| crystal | symmetry | case | functional | net spin moment [μB per atom] |
|---|---|---|---|---|
| Co3PtN | Pm-3m | +2% biaxial strain in the (001) plane, other dimensions held | vdW-DF-cx | 1.0 |